4H-silicon carbide, Au on the C site (Au_C), 4H structure, h site of the C sublattice, defect charge +3, 1 × 10^20 defects per cm³, scattering by free carriers omitted, mean over directions; r2SCAN + T-matrix and Boltzmann transport (remark: this method missed its lab check on dopants that give free carriers); lattice thermal conductivity at 300 K with defect scattering from the mass difference only 131 W/m·K